Computed values

Crystal  Space group  System  Method  Remark  Result  measured
ordered Ga<sub>0.5</sub>Al<sub>0.5</sub>P  P3m1  neutral point defect V<sub>P</sub> (site 6 of 6), 36-atom cell, from the pure elements  PW91  doubtful: it includes the strain energy of another functional's geometry  formation energy 3.05 eV  -
(10-10) Ga<sub>5</sub>AlN<sub>6</sub> surface  P31m  14.3 Å film  DFT-PBEsol  -  surface energy per unit area 1.89 J m-2  -
1T-RhTe2  P-3m1  P substituting for Te, 1 in 18  PBE+D3(BJ)  -  mean density of states in a window of roughly ±0.4 eV centred on E<sub>F</sub> 0.525 states/eV per atom  -
ZrSSe  P-3m1  nanosheet, 4 layers  DFT (LDA)  -  VBM depth below vacuum 5.90 eV  -
Sc<sub>2</sub>In<sub>3</sub>AlN<sub>6</sub>  Pm  neutral point defect V<sub>N</sub> (next to 2 Al, 3 In and 1 Sc), 24-atom cell, from the pure elements  DFT-r2SCAN  -  formation energy 2.89 eV  -
Hf<sub>2</sub>Zr<sub>2</sub>TiN<sub>5</sub>  R3m  -  DFT-r2SCAN  -  mean density of states in a window of roughly ±0.4 eV centred on E<sub>F</sub> 0.323 states/eV per atom  -
(1 1 0) HfTiGe<sub>2</sub>Si<sub>2</sub> surface  F222  6.5 Å film  r2SCAN+SOC  doubtful: it includes the strain energy of another functional's geometry  surface energy per unit area 1.51 J m-2  -
CsNa4Ba  P-6m2  -  DFT-PBEsol  -  computed energy band gap 0.00 eV  -
WMo<sub>2</sub>Si<sub>6</sub>  -  (001) slab, about 10 Å thick ({100} on the underlying tetragonal axes), with Nb for the outermost Mo  DFT-PBEsol  -  electron work function 4.76 eV  -
ordered In<sub>0.5</sub>Ga<sub>0.5</sub>As  Pmc2<sub>1</sub>  -  PET-OMat-S (machine-learned potential)  -  E<sub>form</sub> -0.27 eV per atom  -
(0 1 0) CuAuTe surface  Cmcm  4.4 Å film  DFT-PBEsol  -  surface energy per unit area 0.26 J m-2  -
galena (PbS)  Fm-3m  -  DFT-r2SCAN  -  computed energy band gap 0.54 eV  band gap = 0.42 eV (300 K)
InGa3Al4P6As2  Pm  -  PET-OMat-S+D3(BJ) (machine-learned potential)  -  bulk modulus B<sub>0</sub> 79 GPa  -
P-AuBr  -  point defect Pt<sub>Au</sub>, 6.25% Pt  rev-vdW-DF2  doubtful  net μ<sub>spin</sub> per cell 0.312 μ_B; maximum local spin moment 0.108 μ_B  -
Mg<sub>3</sub>Cd<sub>2</sub>Be<sub>3</sub>S<sub>8</sub>  Cmm2  -  PET-OMat-S (machine-learned potential)  -  Θ<sub>D</sub> (elastic) 372.7 K  -
ordered Ta<sub>0.5</sub>Nb<sub>0.5</sub>C  Pmma  neutral point defect V<sub>Nb</sub>, 32-atom cell, from the pure elements  DFT-r2SCAN  doubtful: it includes the strain energy of another functional's geometry  formation energy 4.94 eV  -
La<sub>2</sub>Ir<sub>2</sub>I  P6<sub>3</sub>/mmc  neutral point defect V<sub>I</sub>, 30-atom cell, from the pure elements  DFT-PBE  -  formation energy 3.47 eV  -
ordered Ga<sub>0.8</sub>Al<sub>0.2</sub>P  R3m  point defect Sn<sub>Ga</sub> (site 4 of 4), 25% Sn  DFT-r2SCAN  doubtful: the moment doesn't fit the electron count, so bands are partly filled on this k-mesh  net μ<sub>spin</sub> per cell 0.828 μ_B; maximum local spin moment 0.150 μ_B  -
La2Pt3AuSi4  C2  Al substituting for Si (site 1 of 2), 1 in 12  DFT-PBE  -  mean density of states in a window of roughly ±0.4 eV centred on E<sub>F</sub> 0.401 states/eV per atom  -
(1 0 0) Ta<sub>2</sub>O<sub>5</sub> surface  Pmmn  7.7 Å film  HSE06@PBE  -  computed energy band gap 4.46 eV  bulk Ta2O5 (phase not stated): band gap = 3.9 eV
Th<sub>2</sub>SbN<sub>2</sub>  I4/mmm  neutral point defect Th<sub>i</sub>, under -2% of biaxial strain in the (001) plane, 25-atom cell  DFT-PBEsol  -  mean density of states in a window of roughly ±0.4 eV centred on E<sub>F</sub> 0.245 states/eV per atom  -
AgMg<sub>3</sub>  -  (0001) slab, about 12 Å thick, with Cd for the outermost Ag  DFT-PBEsol  doubtful  mean density of states in a window of roughly ±0.2 eV centred on E<sub>F</sub> 0.371 states/eV per atom  -
RhNiAl2  P4/mmm  (110) surface, 4.2 Å film  DFT (LDA)  doubtful: it includes the strain energy of another functional's geometry  surface energy per unit area 2.10 J m-2  -
Ta<sub>2</sub>VC<sub>3</sub>  Immm  -  PET-OMat-S (machine-learned potential)  without LO-TO splitting  highest-frequency Γ mode without LO–TO splitting 688 cm^-1  -
Ge<sub>2</sub>SiC  P3m1  neutral point defect Si<sub>i</sub>, 36-atom cell  DFT-r2SCAN  -  max. displacement of host atoms 2.235 Å  -
WMoAl10  P312  -  DFT-PBE  -  unit-cell parameter a 4.916 Å; lattice parameter c 8.886 Å  -
InAlN2  P3m1  -  RPBE  doubtful: it includes the strain energy of another functional's geometry  E<sub>form</sub> -0.38 eV per atom  -
Ag<sub>3</sub>Au<sub>2</sub>InSn<sub>2</sub>  Pm  -  DFT-PBE  -  mean density of states in a window of roughly ±0.4 eV centred on E<sub>F</sub> 0.327 states/eV per atom  -
PbZnO<sub>2</sub>  P4mm  -  DFT (LDA)  doubtful: it relaxed to a cell whose proportions differ from the given one's by over 8%  harmonic mean of the directional hole effective masses 0.809 m₀  -
B20 RhSi  P2<sub>1</sub>3  neutral point defect V<sub>Rh</sub>, 32-atom cell  DFT-r2SCAN  -  average nearest-neighbor outward relaxation at the defect site -0.022 Å; max. displacement of host atoms 0.146 Å  -
3R-TaS<sub>2</sub>  -  -  DFT (LDA)  doubtful: it includes the strain energy of another functional's geometry  E<sub>form</sub> -1.22 eV per atom  TaS2 (phase not stated): formation enthalpy = -354 kJ/mol, or -1.223 eV/atom (298.15 K)
ordered Ga<sub>0.6</sub>Al<sub>0.4</sub>As  Imm2  -  DFT-PBE  -  unit-cell parameter a 4.075 Å; b-axis length 20.35 Å; lattice parameter c 5.747 Å; calculated density 4.444 g/cc; average nearest-neighbor distance 2.487 Å; minimum distance between any two atoms 2.483 Å  -